DFT results

DFT-r2SCAN predicts that Ti<sub>4</sub>SrBa<sub>5</sub>O<sub>14</sub> (space group Amm2, orthorhombic) has an energy of mixing from Sr3Ti2O7 and Ba3Ti2O7 in the I4/mmm structure of 5.874 meV/atom.